Within PET-MAD-S 1.6 (machine-learned potential), AgHg2TlSe2S2 (space group Cm) (remark: without LO-TO splitting) is found to have a highest phonon wavenumber at q = 0 (without LO–TO splitting) of 258 cm-1.

Within r2SCAN+rVV10, titanium vanadium aluminum carbide (Ti2VAlC2) (space group P3m1) (fixed Ti2NbAlC2 cell) is found to have an average DOS within approximately ±0.4 eV of the Fermi level of 0.380 states/eV per atom.

Sr2ScSbO6 (space group I4/m) (biaxial ε_∥ = -0.8%, (110) plane) was studied in DFT-PBEsol, where its low-frequency dielectric constant equals 21.5. When unstrained Sr2ScSbO6 (tetragonal) is measured, the static permittivity is 12.5 (at 1 MHz).

rock-salt lead monosulfide was studied in DFT (LDA), where its ΔE_f equals -0.62 eV per atom. As measured, it has a formation enthalpy of -100 kJ/mol (298 K).

Within PET-OMAD-S (machine-learned potential), intermetallic La2YGa (space group P4/mmm) (remark: without LO-TO splitting) is found to have a highest phonon wavenumber at q = 0 (without LO–TO splitting) of 149 cm-1.

calcium tin phosphide (Ca4SnP) (space group P4/mmm) was studied in DFT (LDA), where its average DOS within approximately ±0.2 eV of the Fermi level equals 0.435 states/eV per atom.

cesium potassium chloride (CsK2Cl3) (space group P-3m1) was studied in HISS+SOC, where its calculated smallest direct gap equals 6.877 eV.

sodium lutetium ruthenium hydride (NaLuRuH6) (space group F-43m) (sheared by +2.25% between the [110] and [001] axes) was studied in DFT-r2SCAN, where its strain energy E_s equals 0.741 meV/atom and its shear stress equals 1.164 GPa.

Within DFT-r2SCAN, intermetallic Ca2ZnNi2 (space group Immm) ((100) in-plane biaxial strain of +1.6%, no out-of-plane cell relaxation) is found to have an average DOS within approximately ±0.2 eV of the Fermi level of 0.504 states/eV per atom, a strain energy E_s of 3.883 meV/atom and a direction-averaged in-plane stress σ_ip (positive for tension) of 1.983 GPa.

Within DFT-HSE06, AgCd2InS4 (space group I-42m) (-4.5% biaxial strain in the (001) plane) is found to have a V/N of 24.4 Å³ per atom.

La2SSeH2 (space group P-3m1) was studied in DFT-PBEsol (remark: without LO-TO splitting), where its highest phonon wavenumber at q = 0 (without LO–TO splitting) equals 1054 cm-1.

intermetallic Ta4Co3 (space group P6/mmm) was studied in DFT-HSE06, where its average DOS within approximately ±0.2 eV of the Fermi level equals 0.612 states/eV per atom.

Within DFT-HSE06, ordered Mg0.4Hg0.4Zn0.2S (space group R3m) ((11-20) in-plane biaxial strain of -2.25%, no out-of-plane cell relaxation) (remark: without LO-TO splitting) is found to have a highest phonon wavenumber at q = 0 (without LO–TO splitting) of 415 cm-1.

ordered ZrS0.5SeTe0.5 (space group Pm) was studied in DFT (LDA), where its V/N equals 24.1 Å³ per atom.

barium ruthenium zinc germanide (BaRuZnGe2) (space group I-4m2) was studied in DFT (LDA), where its average DOS within approximately ±0.2 eV of the Fermi level equals 0.586 states/eV per atom.

Within DFT-HSE06, lanthanum yttrium hafnium oxide (LaY2HfO) (space group P4/mmm) is found to have an average DOS within approximately ±0.2 eV of the Fermi level of 0.943 states/eV per atom.

Within DFT-r2SCAN, europium copper cobalt phosphide (EuCuCoP2) (space group I-4m2) is found to have an average DOS within approximately ±0.2 eV of the Fermi level of 0.777 states/eV per atom, a spin polarization near E_F of 2.74 %, a Voigt–Reuss–Hill shear modulus of 51.61 GPa, an E_Hill of 126.2 GPa, a C11 of 207.3 GPa and a C12 of 48.33 GPa.

Within rev-vdW-DF2, intermetallic LaPtSn3 (space group I4mm) is found to have an average DOS within approximately ±0.2 eV of the Fermi level of 0.315 states/eV per atom.

intermetallic Pt3Ag (space group Cmmm) was studied in DFT-r2SCAN, where its density ρ equals 18.44 g/cc, its average nearest-neighbor distance equals 2.771 angstrom, its lattice parameter a equals 5.597 angstrom, its unit-cell parameter b equals 8.048 angstrom, its c-axis lattice parameter equals 2.771 angstrom and its average nearest-neighbor distance at the 12-coordinate Pt site equals 2.805 angstrom.

rubidium mercury indium bromide (RbHgInBr6) (space group P312) (fixed CsHgInBr6 cell) was studied in DFT-HSE06 (remark: doubtful: a control may not isolate what it is meant to, or may not be quite as described), where its calculated smallest direct gap equals 3.301 eV.

Heusler TaNi2Al (fixed HfNi2Al cell) was studied in optB88-vdW, where its average DOS within approximately ±0.2 eV of the Fermi level equals 0.618 states/eV per atom, its mean carrier speed at the Fermi energy equals 3.434 10⁵ m/s and its largest local spin magnetic moment μ_spin equals 0.000 Bohr magnetons.

Within DFT-HSE06, barium bismuth oxide (BaBiO3) (space group P-1) is found to have a ΔE_f of -1.78 eV per atom.

Within DFT-r2SCAN, intermetallic Ba4ZnBi5 (space group C2/m) is found to have an average DOS within approximately ±0.4 eV of the Fermi level of 0.332 states/eV per atom, a Voigt–Reuss–Hill shear modulus of 15.64 GPa, an E_Hill of 39.76 GPa, a Poisson's ratio ν_H in the Hill approximation of 0.271, a v_L (polycrystal) of 2.635 km s⁻¹ and a polycrystalline transverse sound velocity of 1.477 km s⁻¹.

Cd2Zn4TeSSe4 (space group P1) was studied in DFT (LDA), where its V/N equals 23.9 Å³ per atom.

Within DFT-r2SCAN, strontium platinum germanide (SrPtGe3) (space group Fmm2) is found to have a V/N of 20.6 Å³ per atom.

Within PBEsol+DMFT, vanadium silicide (V5Si) (space group Cmmm) is found to have a largest screened d-shell local moment in the paramagnetic phase of 0.347 Bohr magnetons, a largest unscreened (instantaneous) d-shell local moment of 1.895 Bohr magnetons and a m*/m_band of 1.304.

magnesium palladium selenide (MgPd5Se) (space group P4/mmm) (fixed MgPd5Te cell) was studied in DFT-PBEsol, where its average DOS within approximately ±0.2 eV of the Fermi level equals 0.308 states/eV per atom.

Within DFT-PBEsol, ordered RbMgAs0.5Sb0.5 (space group P4mm) is found to have an elastic-constant Debye temperature T_D of 214.6 K.

Zn4S2SeTe (space group Amm2) was studied in DFT-PBEsol (remark: without LO-TO splitting), where its highest phonon wavenumber at q = 0 (without LO–TO splitting) equals 292 cm-1.

Within GLLB-SC, arsenopyrite-type RuAsS is found to have a calculated band-gap energy of 1.34 eV. Experiment gives it an optical gap of 1.2 eV (arsenopyrite type, 298 K, approximate, diffuse reflectance).

ε-FeSi (space group P213) (+1% biaxial strain in the (001) plane) was studied in DFT-HSE06, where its calculated band-gap energy equals 1.44 eV. In experiments on unstrained FeSi (ε, B20, P213), the band gap is 0.06 eV.

zinc metagermanate (ZnGeO3) (space group Amm2) (uniaxial strain ∥ [010]: +0.8%) was studied in DFT (LDA), where its calculated smallest direct gap equals 1.395 eV.